Simulation summary

* the gas-phase reaction AlCl3(C2H4) → AlCl3 + C2H4: PBE0-D3(BJ) reactant Al-C distance to the leaving group 2.508 Å, total WMBO to the leaving ligand 0.31, atoms-in-molecules (AIM) charge on the leaving ligand in the reactant 0.03 e, De (frozen fragment geometries) 90 kJ mol⁻¹
* the gas-phase reaction AlMe2(CH2Ph) → AlMe2 + CH2Ph: PBE0-D3(BJ) reactant Al-C distance to the leaving group 1.977 Å, total WMBO to the leaving ligand 0.72, relaxed force constant (1/compliance constant) of the scissile bond 209 N/m, atoms-in-molecules (AIM) charge on the leaving ligand in the reactant -0.77 e, De (frozen fragment geometries) 337 kJ mol⁻¹
* gas-phase reaction Al(nPr)3 → Al(nPr)2 + nPr: PBE0-D3(BJ) reactant Al-C distance to the leaving group 1.972 Å, total WMBO to the leaving ligand 0.81, relaxed force constant (1/compliance constant) of the scissile bond 212 N/m, atoms-in-molecules (AIM) charge on the leaving ligand in the reactant -0.76 e, De (frozen fragment geometries) 362 kJ mol⁻¹
* gas-phase reaction AlMeF2 → AlF2 + Me: PBE0-D3(BJ) reactant Al-C distance to the leaving group 1.924 Å, total WMBO to the leaving ligand 0.85, relaxed force constant (1/compliance constant) of the scissile bond 253 N/m, atoms-in-molecules (AIM) charge on the leaving ligand in the reactant -0.70 e, De (frozen fragment geometries) 393 kJ mol⁻¹